Simulation summary

## CoAu₂Ag [Pmm2, orthorhombic], (001)-plane biaxial strain: +0.5%
PBE results
longest distance from Ag to its first shell of neighbours: 2.930 Å
strain normal to the (001) plane: -0.658 %